DFT results

Task: estimate the r²SCAN result for ε-ZrH₂.
Answer: CIELAB lightness 77, a* value 0.00, b* (CIELAB color) 5 and chroma C* 5

Task: estimate the r²SCAN result for triclinic SrCaBiCmO₆ (space group P1̄).
Answer: average partial charge on strontium by Bader partitioning 1.61 e, average partial charge on calcium by Bader partitioning 1.61 e, average partial charge on bismuth by Bader partitioning 2.55 e, mean net Bader charge per curium atom 2.10 e and average partial charge on oxygen by Bader partitioning -1.31 e

Q: What does r2SCAN shifted to the HSE06 gap give for cubic Cs₃TbF₆ (space group Fm3̄m)?
A: The optical absorption edge at 10 μm⁻¹ (direct transitions only) is 9.13 eV, the absorption coefficient at 589 nm from direct transitions is 0.00 per μm and the photovoltaic efficiency limit of a 0.5 μm film from direct optical transitions is 0.0 %.

Q: What does r²SCAN give for trigonal BaRuSbO₆ (space group P312)?
A: The ΔHf is -1.84 eV per atom.

Q: What does r2SCAN+rVV10 give for monoclinic KAcSnSe₃ (space group P2₁/m)?
A: The mean Bader atomic volume of potassium is 22.9 Å³, the mean Bader atomic volume of actinium is 26.2 Å³, the mean Bader atomic volume of tin is 26.5 Å³ and the mean Bader atomic volume of selenium is 41.9 Å³.

Q: What does r²SCAN give for tetragonal ZrTi₄Pd₅ (space group P4/mmm)?
A: The V/N is 16.0 Å³/atom.

Task: estimate the r2SCAN+rVV10 result for monoclinic IrWTe₄ (space group Cm).
Answer: c-axis electron effective mass 0.61 m_e, me*[010] 1.9 m_e and conduction-band effective mass along the bc-plane normal 3.7 m_e

Task: estimate the r²SCAN result for Y2Mg3Al2 (space group Cmmm).
Answer: ε′(633 nm) -9.9 and dielectric loss factor ε″ at 633 nm wavelength 17

Measurements on MnTiO3 (I, R-3) find a Curie-Weiss temperature of -219 K (magnetic susceptibility).
Q: What does r2SCAN+U give for orthorhombic MnTiO₃ (space group Pnma)?
A: The Weiss constant θ is -101 K.

Q: What does r²SCAN give for ScCr6Si6 (space group P6/mmm)?
A: The 400–700 nm absorption cross section per volume of a sphere in water in the small-particle limit is 14 μm²/μm³ and the 700–1350 nm absorption cross section per volume of a sphere in water in the small-particle limit is 5.6 μm²/μm³.

Task: estimate the r²SCAN result for orthorhombic YPdAl₂ (space group Cmcm).
Answer: average partial charge on yttrium by Bader partitioning 1.63 e, average partial charge on palladium by Bader partitioning -3.15 e and average partial charge on aluminum by Bader partitioning 0.76 e

Q: What does r²SCAN give for orthorhombic Y₂CuAu (space group Amm2)?
A: The average partial charge on yttrium by Bader partitioning is 1.63 e, the average partial charge on copper by Bader partitioning is -1.31 e and the average partial charge on gold by Bader partitioning is -1.94 e.

Task: estimate the r2SCAN + spin-orbit coupling result for β′-As₂Te₃ (space group P2₁/m).
Answer: spin-orbit-induced spin splitting in the valence band 0.00 meV, k-linear spin-splitting coefficient of the valence band 0.00 eV Å, conduction-band spin splitting 0.00 meV and linear spin-splitting coefficient of the conduction band 0.00 eV Å

Task: estimate the r²SCAN result for orthorhombic MgCoAl₃ (space group Pnma).
Answer: 400–700 nm absorption cross section per volume of a sphere in water in the small-particle limit 13 μm²/μm³ and 700–1350 nm absorption cross section per volume of a sphere in water in the small-particle limit 4.4 μm²/μm³

Q: What does r2SCAN+U give for tetragonal CrSnSbO₆ (space group P4₂nm)?
A: The zz component of the Cr electric-field-gradient tensor in its principal axis system is 1.29 ×10²¹ V/m², the ηQ(Cr) is 0.38, the magnitude of e²qQ/h at the Cr site is 4.70 MHz, the highest-frequency Cr NQR line is 2.41 MHz, the zz component of the Sn electric-field-gradient tensor in its principal axis system is 5.31 ×10²¹ V/m² and the ηQ(Sn) is 0.79.

Q: What does r²SCAN give for TaNb4Mn5 (space group P4/mmm)?
A: The minimum Nb–Mn interatomic distance is 2.64 Å and the minimum Ta–Mn interatomic distance is 2.64 Å.